Simulation summary

crystal	space group	case	measured	method	remark	computed band gap Eg [eV]
hexagonal lanthanum oxysulfide	-	uniaxial strain ε = -1.2% along [0001]	-	HSE06@PBE	-	4.46
rhombohedral antimony(III) sulfide	R-3m	-	Sb2S3 (Pnma): band gap 1.7 eV (0 K)	PBE0	-	1.07
SrAl2ZrO6	P4/mmm	-	-	SCAN	-	2.14
cubic perovskite calcium titanium oxide	-	-	CaTiO3 (Pnma): band gap 3.6 eV (approximate)	GLLB-SC	-	3.94
tetragonal Mg₂CdHg₂Te₅ (magnesium cadmium mercury telluride)	I-4m2	-1.5% biaxial strain parallel to (110)	-	LDA	-	0.49
Sc2MnGeTe5	P3m1	-	-	LDA (VWN)	-	0.00
CuAu-ordered GaAlN2	P-4m2	+2% biaxial strain in the (001) plane, other dimensions held	-	GW (G0W0@PBE)	-	3.67
orthorhombic SrPbHf₂O₆ (strontium lead hafnium oxide)	Amm2	uniaxial strain ε = -0.8% along [010]	-	PBEsol	-	3.40
orthorhombic AgBiPCl	Pmn2₁	uniaxial strain ε = -0.75% along [100]	-	PBE	-	0.65
RbAgS	I4/mmm	-	-	PW91	-	1.72
trigonal Ga₅AlN₄As₂	P3m1	applied [0001]–[1-100] shear of +2.25%	-	r2SCAN	-	0.00
InGaAl2As2Sb2	Pm	-	-	HSE03	doubtful: the step to a band edge, which was taken from another method's bands, may not hold here	0.00
orthorhombic GeAs₂STe₃	Imm2	-	-	rSCAN	-	0.00
hexagonal tungsten disulphide	P6₃/mmc	+4.5% biaxial strain parallel to (0001)	unstrained WS2 (2H, P63/mmc): band gap 1.35 eV (single crystal, 300 K, indirect, optical absorption)	LDA	-	0.37
monoclinic lanthanum tantalate	P2₁	-	-	HSE06	-	4.08
wurtzite aluminum antimonide	-	applied [11-20]–[0001] shear of +3%	unstrained AlSb (phase not stated): band gap 1.6 eV (indirect, approximate absorption edge, optical absorption)	HSE06@PBE	-	1.47